First-principles data

1. BaCdO2 (R-3m, rhombohedral): DFT-PBEsol harmonic mean of the directional hole effective masses 0.892 m₀, C11 132.0 GPa, C12 101.3 GPa, C13 71.40 GPa, C33 149.4 GPa, C44 33.88 GPa
2. Ba10SbP7 (C2): DFT (r2SCAN) harmonic mean of the directional hole effective masses 0.706 m₀, highest zone-center phonon frequency of the computed cell 362.5 1/cm, mixing enthalpy with respect to Cmce Ba5P4 and Cmce Ba5Sb4 18.43 meV atom⁻¹
3. Hf4Se7S (Cm, monoclinic): DFT (r2SCAN) harmonic mean of the directional hole effective masses 0.290 m₀
4. Ca3Sn2PbTe6 (C2/m, monoclinic): r2SCAN-L harmonic mean of the directional hole effective masses 0.096 m₀, mixing enthalpy with respect to P4/mmm CaSnTe2 and P4/mmm CaPbTe2 0.538 meV atom⁻¹
5. SnPbScI7 (Cm, monoclinic): TASK harmonic mean of the directional hole effective masses 1.278 m₀
6. In2Ga5AlP8 (P3m1, trigonal): DFT-PBEsol harmonic mean of the directional hole effective masses 0.322 m₀, Voigt–Reuss–Hill shear modulus 43.82 GPa, E_VRH 110.9 GPa, C11 141.2 GPa, C12 51.46 GPa
7. KLaTi2O6 (C2/m, monoclinic): DFT (r2SCAN) (remark: doubtful) harmonic mean of the directional hole effective masses 1.474 m₀
8. Mg4TaNbN6 (C2, monoclinic): DFT-PBEsol harmonic mean of the directional hole effective masses 0.507 m₀, Voigt–Reuss–Hill shear modulus 139.8 GPa, E_VRH 337.7 GPa, highest zone-center phonon frequency of the computed cell 707.4 1/cm, isotropic Poisson ratio (VRH) 0.208, aggregate compressional wave velocity VP 7.883 km/s
9. Mg2CdZnSe4 (Pmm2, orthorhombic): hybrid DFT (HSE06) (remark: doubtful) harmonic mean of the directional hole effective masses 0.409 m₀
10. ThTeF2 (Pmmn): DFT-PBEsol (remark: doubtful) harmonic mean of the directional hole effective masses 0.478 m₀
11. MgZn2CdS2Se2 (Pm, monoclinic): DFT-PBEsol harmonic mean of the directional hole effective masses 0.334 m₀, Voigt–Reuss–Hill shear modulus 22.15 GPa, E_VRH 59.37 GPa, highest zone-center phonon frequency of the computed cell 344.6 1/cm, mixing enthalpy with respect to Pm MgCd3S2Se2 and Pm MgZn3S2Se2 -2.278 meV atom⁻¹, isotropic Poisson ratio (VRH) 0.340
12. Na2Al2OSe3 (C2, monoclinic): HLE16 harmonic mean of the directional hole effective masses 1.665 m₀